HISS gives O vacancy with added S near the amorphous SiO<sub>2</sub>/amorphous InGaZnO<sub>4</sub> interface (d<sub>int</sub> = 0.8 Å (in a-InGaZnO<sub>4</sub>, from interface #1)) (remark: one site in one model; a lower structure may be missing; includes a wider rearrangement of the stack; an unsure charge correction; not checked against measurements) an E<sub>bind</sub> of S (isolated-atom reference, positive = stable against loss of the atom), E<sub>F</sub> at the amorphous InGaZnO<sub>4</sub> VBM of 6.40 eV and a binding energy with respect to atomic S (positive = exothermic binding) at E<sub>F</sub> = E<sub>V</sub> + E<sub>g</sub>/2 of amorphous InGaZnO<sub>4</sub> of 2.84 eV.
HISS gives O vacancy with added S near the amorphous Al<sub>2</sub>O<sub>3</sub>/amorphous InGaZnO<sub>4</sub> interface (d<sub>int</sub> = 0.7 Å (in a-InGaZnO<sub>4</sub>, from interface #2)) (remark: one site in one model; a lower structure may be missing; a nearby site is lower; a lower state of another sort isn't counted; includes a wider rearrangement of the stack; not checked against measurements) an energy gain on capture of a free S atom (positive if bound) without change of the charge state +2 of 1.60 eV.
DFT-HSE06 predicts that O vacancy with added S near the amorphous HfO<sub>2</sub>/amorphous In<sub>2</sub>O<sub>3</sub> interface (d<sub>int</sub> = 0.6 Å (in a-In<sub>2</sub>O<sub>3</sub>, from interface #1)) (remark: one site in one model; a lower structure may be missing; includes a wider rearrangement of the stack; not checked against measurements) has an energy gain on capture of a free S atom (positive if bound) without change of the charge state +2 of 2.30 eV.